DFT results

the reaction Al(N(CH3)2)3* → Al(N(CH3)2)2* + N(CH3)2* on Al-terminated RuAl(100) precovered with 2.5 (Cp) per nm² (1.61 nm² cell) was studied in rev-vdW-DF2 (remark: this method missed its lab check on clean surfaces' barriers; it binds differently on the clean surface), where its energy of the transition state less that on the clean surface, both relative to the gas equals 2.15 eV.
Within r²SCAN+rVV10 on rescaled r²SCAN geometries, interstitial fluorine diffusion in Ta₂C (P-3m1) (remark: not checked against measurements) is found to have a migration barrier for diffusion within the (001) plane (without zero-point energy) of 1.81 eV and a migration barrier for diffusion within the (001) plane (with zero-point energy from r2SCAN) of 1.78 eV.